DFT results

optB88-vdW//r2SCAN+rVV10 predicts that bis(cyclopentadienyl)ruthenium adsorbed on methylated amorphous SiO₂ with 2.8 × 10¹⁴ Si-CH₃/cm² and 1.4 × 10¹⁴ OH/cm² (SiOCH model) (slab cell with a surface area of 1.45 nm²) (remark: not checked against measurements; one patch of a glass that a learned potential made; the slab may have a lower form) has a non-dissociative adsorption energy (negative if bound) of -0.89 eV.